Computed values

amorphous InGaZnO4 of low density (5.24 g/cm³), Ga atom (neighbours O at 1.81, 1.82, 1.84 and 1.86 Å; nearest metal In at 3.10 Å), defect-free, quenched sample 8 by r2SCAN (remark: not checked against measurements; a learned potential made the glass) => initial-state Ga 1s binding-energy shift (relative to its element's mean in the defect-free film) -0.15 eV